hybrid DFT (HSE06) predicts that the Nᵢ-Cᵢ associate in 4H-silicon carbide (4H polytype, charge 0, spin 1/2, about C1 symmetry, nucleus: C with 2 C at 1.43 to 1.50 Å and 1 Si at 1.72 Å, part of the defect and with the most spin) (remark: this charge is never the stable one) has a ¹³C hyperfine tensor eigenvalue with the smallest absolute value of 4.29 MHz, a ¹³C hyperfine principal value A2 (intermediate in magnitude) of 5.51 MHz, a ¹³C hyperfine tensor eigenvalue with the largest absolute value of 157 MHz and a core contribution to A_iso(¹³C) of -59.0 MHz.